DFT results

| Compound | Space group | Method | Remark | Mixing energy relative to CaTiO₃ and CaTiS₃ in the I4/mcm structure [meV per atom] |
|---|---|---|---|---|
| Ca₂Ti₂S₅O | Fmm2, no. 42 | r2SCAN meta-GGA | doubtful: the cell and its end members may not have kept one structure | 54.31 |